HSE predicts that GeO6Ti2(001) (No. 136) (17.6 Å thick) has an average nearest-neighbor distance of 1.862 Å, a vertical distance between the film's topmost and bottommost nuclei of 16.09 Å and a minimum nearest-neighbour distance of 1.801 Å.
r²SCAN predicts that Co3Si4Zr2(110) (No. 64) (7.2 Å thick) has an average nearest-neighbor distance of 2.355 Å, a vertical distance between the film's topmost and bottommost nuclei of 6.419 Å and a minimum nearest-neighbour distance of 2.235 Å.
GGA-PBEsol gives a (11-20) film of AgCu2Ru (t ≈ 8 Å, outermost Ag atoms replaced with Rh) an average nearest-neighbor distance of 2.452 Å, a vertical distance between the top and bottom atoms of 6.832 Å and a nearest-neighbor distance between a substituted site and the rest of the film of 2.412 Å.
GGA-PBEsol gives Al2Fe8Si(100) (No. 12) (5.0 Å thick) an average nearest-neighbor distance of 2.382 Å, a vertical distance between the film's topmost and bottommost nuclei of 4.601 Å and a minimum nearest-neighbour distance of 2.369 Å.
r²SCAN gives CsCu5Se3(100) (No. 51) (5.0 Å thick) an average nearest-neighbor distance of 2.496 Å, a vertical distance between the film's topmost and bottommost nuclei of 4.626 Å and a minimum nearest-neighbour distance of 2.315 Å.
r²SCAN predicts that the (10-10) surface of Sc2CoAl3 (P63/mmc) (4.5 Å film) has an average nearest-neighbor distance of 2.679 Å, a vertical distance between the film's topmost and bottommost nuclei of 3.357 Å and a minimum nearest-neighbour distance of 2.508 Å.
r²SCAN gives CHf2In2Ti4(101) (No. 139) (9.8 Å thick) an average nearest-neighbor distance of 2.318 Å, a vertical distance between the film's topmost and bottommost nuclei of 7.943 Å and a minimum nearest-neighbour distance of 2.074 Å.
GGA-PBEsol gives a (10-10) film of CuTe2Ti6 (around 12 Å in thickness, indices relative to the ordered structure's axes, outermost Ti exchanged for Zr) an average nearest-neighbor distance of 2.625 Å, a vertical distance between the top and bottom atoms of 10.78 Å and a nearest-neighbor distance between a substituted site and the rest of the film of 2.761 Å.
r²SCAN gives Ge3LaRu(100) (No. 107) (8.8 Å thick) an average nearest-neighbor distance of 2.567 Å, a vertical distance between the film's topmost and bottommost nuclei of 6.792 Å and a minimum nearest-neighbour distance of 2.383 Å.
r²SCAN predicts that the (110) surface of TaIrGe (F-43m) (6.3 Å film) has an average nearest-neighbor distance of 2.523 Å, a vertical distance between the film's topmost and bottommost nuclei of 4.365 Å and a minimum nearest-neighbour distance of 2.463 Å.
r²SCAN predicts that Co3Nb2Ru(10-10) (No. 194) (8.2 Å thick) has an average nearest-neighbor distance of 2.454 Å, a vertical distance between the film's topmost and bottommost nuclei of 6.871 Å and a minimum nearest-neighbour distance of 2.180 Å.
GGA-PBEsol predicts that FeHf3Mn2(110) (No. 123) (8.8 Å thick) has an average nearest-neighbor distance of 2.616 Å, a vertical distance between the film's topmost and bottommost nuclei of 6.716 Å and a minimum nearest-neighbour distance of 2.546 Å.
GGA-PBEsol gives Co4Fe(0001) (No. 166) (4.0 Å thick) an average nearest-neighbor distance of 2.315 Å, a vertical distance between the film's topmost and bottommost nuclei of 2.712 Å and a minimum nearest-neighbour distance of 2.280 Å.
HSE gives the (010) surface of ScBi2S4Cl (C2/m) (7.8 Å film) an average nearest-neighbor distance of 2.514 Å, a vertical distance between the film's topmost and bottommost nuclei of 7.144 Å and a minimum nearest-neighbour distance of 2.399 Å.
HSE gives the (10-10) surface of RbBS2 (R-3c) (7.6 Å film) an average nearest-neighbor distance of 2.110 Å, a vertical distance between the film's topmost and bottommost nuclei of 6.202 Å and a minimum nearest-neighbour distance of 1.656 Å.
r²SCAN predicts that PPdRu(110) (No. 216) (5.9 Å thick) has an average nearest-neighbor distance of 2.363 Å, a vertical distance between the film's topmost and bottommost nuclei of 3.949 Å and a minimum nearest-neighbour distance of 2.332 Å.
r²SCAN predicts that GaSeZr(100) (No. 129) (3.7 Å thick) has an average nearest-neighbor distance of 2.526 Å, a vertical distance between the film's topmost and bottommost nuclei of 3.408 Å and a minimum nearest-neighbour distance of 2.374 Å.
r²SCAN predicts that the (001) surface of Nb8Pd (Fmmm) (6.9 Å film) has an average nearest-neighbor distance of 2.776 Å, a vertical distance between the film's topmost and bottommost nuclei of 4.481 Å and a minimum nearest-neighbour distance of 2.753 Å.
GGA-PBEsol predicts that a (001) film of CrRaS2 (around 9 Å in thickness, indices relative to the ordered structure's axes, outermost S exchanged for Te) has an average nearest-neighbor distance of 2.750 Å, a vertical distance between the top and bottom atoms of 7.122 Å and a nearest-neighbor distance between a substituted site and the rest of the film of 2.753 Å.
r²SCAN gives the (11-20) surface of RbCrVCl6 (P312) (12.4 Å film) an average nearest-neighbor distance of 2.449 Å, a vertical distance between the film's topmost and bottommost nuclei of 11.97 Å and a minimum nearest-neighbour distance of 2.262 Å.
GGA-PBEsol predicts that AsAuLa(11-20) (No. 156) (6.6 Å thick) has an average nearest-neighbor distance of 2.752 Å, a vertical distance between the film's topmost and bottommost nuclei of 4.555 Å and a minimum nearest-neighbour distance of 2.542 Å.
r²SCAN gives In3Mg2Pd4(11-20) (No. 164) (4.5 Å thick) an average nearest-neighbor distance of 2.709 Å, a vertical distance between the film's topmost and bottommost nuclei of 2.813 Å and a minimum nearest-neighbour distance of 2.671 Å.
GGA-PBEsol gives a (100) film of AlB2P2As (about 9 Å thick (on the ordered crystal's own axes), with N for the outermost As) an average nearest-neighbor distance of 1.977 Å, a vertical distance between the top and bottom atoms of 7.402 Å and a nearest-neighbor distance between a substituted site and the rest of the film of 1.495 Å.
r²SCAN+D3(BJ) predicts that a sheet of AsP3 (No. 6) (3-layer stack) has an average nearest-neighbor distance of 2.273 Å, a vertical distance between the top and bottom atoms of 10.92 Å and an average interlayer spacing of 4.792 Å.